Calculated properties

| Compound | Space group | System | Method | Result |
|---|---|---|---|---|
| Cu$_{2}$SrO$_{2}$ | I4$_{1}$/amd | +3% equibiaxial strain in (001) | PET-OMat-S (machine-learned potential) | strain-induced change in total energy 6.900 meV atom⁻¹; mean in-plane stress σ$_{∥}$ (positive = tensile) 2.282 GPa |
| TaPO$_{5}$ | C2/c | -3.6% equibiaxial strain in (100) | r2SCAN | strain-induced change in total energy 25.46 meV atom⁻¹; mean in-plane stress σ$_{∥}$ (positive = tensile) -8.967 GPa |
| Ba2SrTi3O9 | Cmmm | +0.5% biaxial strain in the (001) plane | MACE-MPA-0 (machine-learned potential) | strain-induced change in total energy 0.629 meV atom⁻¹; mean in-plane stress σ$_{∥}$ (positive = tensile) 1.558 GPa |
| rock-salt TiN | Fm-3m | -3% uniaxial strain along [001] | GFN1-xTB (tight binding) | strain-induced change in total energy 7.227 meV atom⁻¹; σ (uniaxial, tension positive) -8.848 GPa |
| YSi2TaO8 | I-4m2 | +1% uniaxial strain along [100] | SevenNet-l3i5 (machine-learned potential) | strain-induced change in total energy 1.164 meV atom⁻¹; σ (uniaxial, tension positive) 3.228 GPa |
| trigonal Te | P3$_{1}$21 | +0.75% equibiaxial strain in (10$\bar{1}$0) | PBE | strain-induced change in total energy 0.565 meV atom⁻¹; mean in-plane stress σ$_{∥}$ (positive = tensile) 0.346 GPa |
| In5PAs4 | I-4 | -1% biaxial strain in the (001) plane | r2SCAN+D3(BJ)-ATM | strain-induced change in total energy 1.449 meV atom⁻¹; mean in-plane stress σ$_{∥}$ (positive = tensile) -0.850 GPa |
| stannite HgCu$_{2}$GeS$_{4}$ | - | +2.25% strain along [110], no Poisson relaxation | PBEsol | strain-induced change in total energy 3.620 meV atom⁻¹; σ (uniaxial, tension positive) 2.812 GPa |
| SiO$_{2}$ | C2 | under biaxial strain of +2% in the (001) plane, other dimensions fixed | LDA | strain-induced change in total energy 4.995 meV atom⁻¹; mean in-plane stress σ$_{∥}$ (positive = tensile) 2.391 GPa |
| Ir$_{2}$RuWO$_{8}$ | Pmmm | -3% equibiaxial strain in (001) | SevenNet-l3i5 (machine-learned potential) | strain-induced change in total energy 35.77 meV atom⁻¹; mean in-plane stress σ$_{∥}$ (positive = tensile) -18.21 GPa |
| anatase TiO$_{2}$ | - | +2% strain along [001], no Poisson relaxation | PET-OMAD-S (machine-learned potential) | strain-induced change in total energy 2.679 meV atom⁻¹; σ (uniaxial, tension positive) 3.778 GPa |
| MoSSe | - | 2D form, uniaxial ΔL/L$_{0}$ = +2% along the in-plane direction orthogonal to a shortest lattice vector | PET-OMat-S (machine-learned potential) | strain-induced change in total energy 3.650 meV atom⁻¹; uniaxial membrane stress (negative in compression) 1.944 N/m |